First-principles data

According to r2SCAN with half a core hole, an O atom (neighbours Ga at 1.80 Å (which has 3 O), Zn at 2.20 Å (5 O), In at 2.22 Å (5 O), In at 2.40 Å (6 O); 2.51 Å from the defect) at an O vacancy (charge +2; the missing O was bonded to 2 In, 1 Ga and 1 Zn; nearest metals Ga at 2.2 Å, In at 2.3 Å, In at 2.6 Å, Zn at 3.7 Å and Zn at 3.7 Å) in low-density amorphous InGaZnO4 (5.53 g/cm³) (1 eV broadening, energy scale calibrated to ZnO's measured peak) (remark: such values missed their lab check; a learned potential made the glass; includes a lasting rearrangement of the glass) has a rising-edge energy at 0.25 Mb in the O K-edge absorption spectrum of 531.24 eV, a centroid energy of the O K-edge absorption spectrum between 528 and 548 eV of 538.18 eV, a location of the 1st of 3 maxima in the O K-edge absorption cross-section of 533.1 eV, a position of the 2nd of 3 oxygen K-edge absorption peaks of 535.1 eV and an O K-edge absorption peak energy (3rd of 3 peaks) of 539.3 eV.